1. K₄S₅Sc₂ (space group P2₁/c, No. 14): r2SCAN+rVV10 ΔEf -1.77 eV/atom
2. CaS₂Zn (space group P6₃mc, No. 186): r²SCAN net magnetic moment μ 0.00 Bohr magnetons per atom